When orthorhombic PdCsCl3 (Ibam, No. 72) (temperature: 300) is calculated with Boltzmann equation in r²SCAN+rVV10, the mode-averaged phonon linewidth normalized by frequency at 300 K in r2SCAN with van der Waals corrections is 11.1 %.

We ran Boltzmann equation in r²SCAN+rVV10 on orthorhombic InScPbS4 (Pnma, No. 62) (temperature: 300) and found that its mode-averaged phonon linewidth normalized by frequency at 300 K in r2SCAN with van der Waals corrections is 9.6 %.